DFT results

With r2SCAN meta-GGA, we obtain for Ga₄Al₃As₇ (R3) (6 GPa) a theoretical Eg^dir of 2.222 eV.
Calculations on ordered Sc₂Te₀.₅Se₂.₅ (C2) with MN12-L yield a theoretical Eg^dir of 1.587 eV.
Calculations on CrFe5Al4 (P4/mmm) with DFT-LDA yield a formation enthalpy of -0.37 eV/atom.
With HISS, we obtain for Ca6Y2O (Fm-3m) a theoretical electronic band gap of 0.00 eV.
With r²SCAN+rVV10, we obtain for MoSn₂S₄Se₂ (C2/m) (+1% isotropic strain within the (001) plane) a D(E) averaged from about 0.2 eV below to about 0.2 eV above EF of 0.219 states/eV per atom, a spin polarization around the Fermi energy of 70.05 %, a maximum local spin moment of 1.667 Bohr magnetons, an E(ε) − E(0) of 2.073 meV per atom and an average in-plane normal stress (+ tensile, − compressive) of 1.359 GPa.
Calculations on LaCrC₂ (Amm2) with DFT (PBEsol) yield a D(E) averaged from about 0.2 eV below to about 0.2 eV above EF of 0.385 states/eV per atom, a mean carrier speed at the Fermi energy of 2.354 10⁵ m/s, a spin polarization around the Fermi energy of 5.66 %, an arithmetic mean of the Voigt and Reuss shear moduli of 72.07 GPa, an aggregate Young's modulus Y (VRH) of 185.0 GPa and a maximum local spin moment of 1.436 Bohr magnetons.
Calculations on Sr₃Ag₂Zn₂As₄ (P3̄m1) with PET-OMAD-S (machine-learned potential) yield an average volume per atom of 23.3 Å3/atom.
With SCAN+rVV10, we obtain for Sb₃Al₅PAs₇ (Pm) a reflectivity R(λ = 589 nm) of 41.90 %, an optical constant n at 589 nm of 3.829, an extinction coefficient k at 589 nm of 1.744, an optical constant n at 193 nm of 1.222 and an extinction coefficient k at 193 nm of 2.371.
With HSE06 hybrid DFT, we obtain for ZrPt₂Ni (I4/mmm) a formation enthalpy of -0.95 eV/atom.
Calculations on Al7As4Sb3 (R3) (+1.6% uniaxial strain along [0001]) with mTASK yield a CBM effective mass of 0.32 m₀.
Calculations on PtAl₄Ga (P4/mmm) with DFT-LDA yield a D(E) averaged from about 0.2 eV below to about 0.2 eV above EF of 0.261 states/eV per atom.
With AM05, we obtain for V2FeGa (Ama2) a D(E) averaged from about 0.2 eV below to about 0.2 eV above EF of 0.641 states/eV per atom.
With r2SCAN meta-GGA, we obtain for Cu2CdGeTe4 (Ama2) (on the lattice of Cu2CdSiTe4) an average nearest-neighbor distance of 2.603 Å and an average distance from the Ge site to its 4 nearest neighbors of 2.647 Å.
With r2SCAN meta-GGA, we obtain for gamma-MgH₂ (-1.6% uniaxial deformation along [010]) a CBM effective mass of 0.53 m₀.
Calculations on Mn₃Sn (Pm3̄n) with r2SCAN meta-GGA (remark: not the ground state) yield a ρ_calc of 6.985 g/cc, an average nearest-neighbor distance of 2.639 Å, a unit cell dimension a of 5.127 Å and an average distance from the Mn site to its 14 nearest neighbors of 2.979 Å.
With r2SCAN meta-GGA, we obtain for Hg4ZnSeTe4 (I-4m2) an average volume per atom of 32.9 Å3/atom.